* Sn3SeS2 in Ama2, No. 40: DFT-r2SCAN (remark: without LO-TO splitting) highest phonon wavenumber at q = 0 (without LO–TO splitting) 250 cm-1